{"compound": "Pt5CuZn4", "space_group": "P4/mmm, no. 123", "method": "MS0", "near-Fermi-level density of states (DOS, window half-width ≈ 0.2 eV) [states/eV per atom]": 0.274}